Calculated properties

compound  symmetry  functional  calculated band gap [eV]
ZnAlSbTe  R3m  HSE  2.0